Computed values

Within rev-vdW-DF2, orthorhombic tungsten diphosphide (remark: not checked against measurements) is found to have a heat of formation at 298 K from solid tungsten and black phosphorus, with harmonic phonons of -0.410 eV per atom.

A C atom (bonded to 2 H, C and Ga; one of 3 alike) of intact adsorbed GaEt3 on Mo(110)-(2×1)-O (θ = 1/2, 3-fold hollow sites) (θ = 0.89 nm⁻²) was studied in RPBE ΔSCF on r2SCAN+rVV10 geometries (remark: not checked against measurements; at best metastable, as a reacted form is lower), where its core-level C 1s binding-energy shift (relative to C bonded to 2 H, C and Ga in gaseous GaEt3, after adding the adsorbate-free surface's work function) equals -1.45 eV.

diffusion of the interstitial C along the Σ3 (111)[1-10] symmetric tilt grain boundary in CsCl-type RuAl was studied in RPBE (remark: not checked against measurements), where its segregation energy referenced to the identical defect in bulk RuAl (negative values favor segregation) equals 0.33 eV.

Within dielectric-dependent range-separated hybrid r2SCAN, F on Se's site in free-standing monolayer 1T-ZrSe2 is found to have a stable charge state at midgap Fermi level of 1 e, a most positive stable charge state of 1 e and a lowest accessible stable charge state q of 0.00 e.

Within HSE06 on r2SCAN+rVV10 geometries, a t-Hf0.5Zr0.5O2 (100) slab in vacuum (P42/nmc, 5 cation layers) (bare slab with cations ordered in alternating Hf and Zr planes, Miller indices for a 3.6 × 3.6 × 5.2 Å cell) (remark: this method missed its lab check; the k-mesh can miss a band edge) is found to have an average bulk-referenced IP of the two surfaces of 6.84 eV.

Within RPBE//rev-vdW-DF2, NH2NH* → NHNH* + H* on Hf/N-terminated HfN(100) (remark: not checked against measurements; the program warned about an electronic state) is found to have a ΔEr (each adsorbed species calculated separately) of -0.38 eV.

Within HSE06 on r2SCAN+rVV10 geometries, HfO2 doped with 12.5% Mo (cation-site basis) in the polar orthorhombic Pca2_1 phase, with 6.25% cation vacancies (cation-site basis) as charge compensation (unstressed, one Hf26Mo4O64 SQS, uniform polarization inversion, SA-type oxygen displacement across the cation planes, Pbcm structure on the path) is found to have a calculated VBM–CBM gap (at the transition state) of 3.2 eV.

B on Mg's site in MgO (space group Fm-3m) (charge 0, spin 1/2, about C3v symmetry, nucleus: B with 3 O at 1.53 Å and 3 Mg at 2.53 Å, part of the defect and with the most spin) was studied in HSE06 (remark: in a test radical the isotropic part was over 25% off the all-electron value), where its A(¹¹B) principal value (smallest in magnitude) equals 633 MHz, its intermediate-magnitude principal value of the ¹¹B hyperfine tensor equals 633 MHz, its ¹¹B hyperfine tensor eigenvalue of largest magnitude equals 747 MHz and its core spin-polarisation contribution to the ¹¹B Fermi contact term equals -35.0 MHz.

adsorbed SOCl2 on TMS-capped α-cristobalite SiO2(101), 2.4 O-TMS/nm² and 2.4 OH/nm² (adsorbed without dissociation, 0.61/nm²) was studied in ωB97M-V//r2SCAN+rVV10 (remark: not checked against measurements; distant slab atoms move, so it may depend on the cell's size; one of several forms of this termination; at best metastable, as a reacted form is lower in r2SCAN+rVV10), where its E_ads (negative for stable adsorption) equals -0.59 eV.

Within PBE0-D3(BJ)/SMD//B3LYP-D4 with no outer waters, the aqueous conversion of [Pb(NH3)2(H2O)2]²⁺ (distorted seesaw, singlet) to [Pb(NH3)2(H2O)]²⁺ (trigonal pyramidal, singlet) (balancing H2O in the liquid state) (remark: not checked against measurements) is found to have a standard Gibbs energy change (ΔG°, 25 °C) of 1.8 kJ mol⁻¹.

the reaction SiF3I* → SiF2I* + F* on Si-terminated IrSi(011) (axes b < a < c) was studied in rev-vdW-DF2 (remark: not checked against measurements), where its ΔEr (each adsorbed species calculated separately) equals -1.59 eV.

Within r2SCAN+rVV10, an S vacancy near the interface of h-BN on monolayer MoS2 (1.5 Å into the monolayer MoS2 from interface 1, total charge 0, reaction: the S vacancy + H2 → 2 H on its cations) (remark: one path at one site in one model; may include a change elsewhere in the stack; not checked against measurements) is found to have an IS energy referenced to the separated reactants, neutral site and gas-phase H2 of 0.29 eV and a relative energy of the final state (zero: separated neutral site and H2 gas molecule) of -0.29 eV.

gaseous AlH2(NiPr2) (name: (diisopropylamido)dihydridoaluminium) was studied in binary-encounter-Bethe (BEB) theory on Hartree-Fock orbitals with an ωB97M-V threshold (remark: not checked against measurements), where its total electron-impact ionization cross section at the peak equals 21.6 Å² and its incident electron energy at maximum ionization cross section equals 73 eV.

the reaction of [Pd(H2O)4]²⁺ with NH2OH in water to give [Pd(NH2OH)(H2O)3]²⁺ and H2O (ligand, in any protonation state: hydroxylamine) was studied in r2SCAN-D4/SMD//B3LYP-D4 with no outer waters (remark: the same calculation in ωB97M-V/SMD missed its lab check; the method's mean absolute error on like measurements is 8.8 log units), where its log K for binding at 25 °C equals 14.2.

Within HSE06 ΔSCF on r2SCAN geometries, an O atom (neighbours In at 2.10 Å (which has 4 O), In at 2.12 Å (5 O), In at 2.21 Å (5 O); 2.67 Å from the defect) at an O vacancy holding one H (charge +1; as H on metal; the missing O was bonded to 3 In; nearest metals In at 2.2 Å, In at 2.2 Å, In at 2.3 Å, In at 3.8 Å and In at 3.8 Å) in am-In2O3 (remark: not checked against measurements; a learned potential made the glass; without the cell's charged background, about 0.2 eV higher per unit of positive charge) is found to have an O 1s core-level binding energy shift relative to the O average in the defect-free film of 0.00 eV.

the perovskite phase of LaAlO3 ((110) film at -2% biaxial strain, space group Imma, pseudocubic axes a ≤ b) was studied in PBEsol on r2SCAN+rVV10 geometries (remark: this method missed its lab check), where its aa component of the electronic dielectric tensor equals 4.83, its optical dielectric constant along the b axis equals 4.84 and its cc component of the high-frequency dielectric tensor ε∞ equals 4.77.